NiPdCoSi6 (No. 44), ε_[010] = -0.8%, uniaxial
functional: GGA-PBEsol
atomic volume: 14 A^3/atom

ReZrS2Te2 (No. 187)
functional: PBE+D3(BJ)
formation enthalpy: -0.4 eV atom⁻¹

ordered YSc0.5Ga0.5N2 (No. 166), using the Y2ScInN4 cell parameters
functional: HSE06+D3(BJ)-ATM
calculated band gap: 1.7 eV

NbBiLi2Se6 (No. 83)
functional: CHGNet 0.3.0 (machine-learned potential)
atomic volume: 27 A^3/atom

Mn3S2Te (No. 156)
functional: SevenNet-0 (machine-learned potential)
remark: not the ground state
c44: 14.32 GPa
VRH Poisson's ratio: 0.374
aggregate compressional wave velocity VP: 4.404 km s⁻¹
shear sound speed (polycrystalline): 1.976 km s⁻¹
Debye temperature (elastic): 226.0 K

ordered GaP0.25As0.25Sb0.5 (No. 160)
functional: LDA
atomic volume: 24 A^3/atom

As2Se3 (arsenic triselenide), 2D sheet, uniaxial ε = +1.6% along the shortest lattice translation
functional: r²SCAN
remark: doubtful: it relaxed to a cell whose proportions differ from the given one's by over 8%
electron affinity χ: 3.6 eV

Ti2PbBaO6 (No. 38)
functional: GGA-PBEsol
formation enthalpy: -2.8 eV atom⁻¹